AlTi4N5 (I4/mmm) / r²SCAN / shear modulus 194 GPa / Young's modulus 475 GPa
Fe2WO5 (Cc) / r²SCAN+U / shear modulus 50 GPa / Young's modulus 134 GPa
TlPO3 (P-421c) / r²SCAN / shear modulus 7 GPa / Young's modulus 19 GPa
RbKCdSn (Pmmn) / r²SCAN / shear modulus 8 GPa / Young's modulus 20 GPa
Ba4Ga6O12Te (I-43m) / r²SCAN / shear modulus 30 GPa / Young's modulus 79 GPa
Co4Mn5O10 (Cc) / r²SCAN+U / shear modulus 39 GPa / Young's modulus 107 GPa
Sc2SbTe (Pmma) / r²SCAN+rVV10 / shear modulus 44 GPa / Young's modulus 110 GPa
YRu2GeC (Cmcm) / GGA-PBEsol / shear modulus 71 GPa / Young's modulus 189 GPa
Be6SnTe8 (P-42m) / r²SCAN+rVV10 / shear modulus 33 GPa / Young's modulus 82 GPa
Sc4Ir8GaAl2Sn (P4/mmm) / GGA-PBEsol / shear modulus 97 GPa / Young's modulus 253 GPa
Tl2SiO3 (Cmc2_1) / r²SCAN / shear modulus 15 GPa / Young's modulus 36 GPa
Y2ThSi12O4 (R-3m) / r²SCAN / shear modulus 71 GPa / Young's modulus 174 GPa